[PET-OMat-S (machine-learned potential)] AlNi4Ru2Ge5 in I4/mmm: energy of formation = -0.2 eV per atom
[DFT-HSE06] Zn2HgBeMg2Te3S3 in P1 (remark: doubtful: it includes the strain energy of another functional's geometry): energy of formation = -0.8 eV per atom
[MACE-MPA-0 (machine-learned potential)] MAX-phase GaTa2C: energy of formation = -0.5 eV per atom
[DFT-r2SCAN] Te3SeO12 in P2: energy of formation = -0.7 eV per atom
[AM05] ordered TiSe0.5S0.5 in Imma: energy of formation = -1.3 eV per atom
[optPBE-vdW] Al3PtBa in I4mm: energy of formation = -0.7 eV per atom
[DFT-PBEsol] PdLaSb in F-43m: energy of formation = -1.1 eV per atom
[DFT-HSE06] Ta2PtCu3 in R-3m: energy of formation = 0.0 eV per atom